Compound; Case; Functional; Remark; Arrhenius activation energy of the reaction from the adsorbed state (250 °C) [eV]; Log10 of the rate constant of the reaction from the adsorbed state in s⁻¹ (250 °C); Log10 of the reverse rate constant in s⁻¹ (250 °C); Log10 of the reaction probability per collision (250 °C)
dried amorphous SiO2, with strained, exposed Si and 1.4 free OH per nm²; "reaction O-H* + Hf(NMe2)4 → O-Hf(NMe2)3* + HNMe2 (Hf(NMe2)4 = tetrakis(dimethylamido)hafnium) at a full inhibitor layer of butanethiol (bound by BuSH → C4H9S* + H*; 0.7 per nm²), 1.45 nm² cell, gas at 10 Pa"; transition-state theory on rev-vdW-DF2//r²SCAN+rVV10; "not checked against measurements; from a constrained structure, not a true saddle; one patch of a glass that a learned potential made; the slab has a lower form; with estimated vibrations"; 0.94; 4.0; 2.1; -4.3
Co (0001), bare; "reaction Ru(tmm)(CO)3 → C7H5O3Ru* + H* (by C-H scission; Ru(tmm)(CO)3 = tricarbonyl(trimethylenemethane)ruthenium) at a full inhibitor layer of ethanol (bound by EtOH → C2H5O* + ½ H2; 5.4 per nm²), less one molecule per cell,, 1.47 nm² supercell, gas pressure 10 Pa"; transition-state theory on optB88-vdW//r²SCAN+rVV10; "not checked against measurements; from a constrained structure, not a true saddle; the inhibitors move aside, over an unknown barrier; the reference layer relaxed to a lower form; the top may be a constrained point on the way into the layer; with estimated vibrations"; 0.93; 2.8; 9.5; -9.7